DFT results

Calculations on the (100) surface plane of AlGaN2 [No. 115] (11.0 Å thin film) with r2SCAN meta-GGA yield a calculated smallest direct gap of 2.689 eV.

Calculations on a neutral As interstitial in Ga2PAs [No. 160] (32-atom simulation cell, with respect to the elemental phases) with GGA-PBEsol yield a formation energy of 3.81 eV.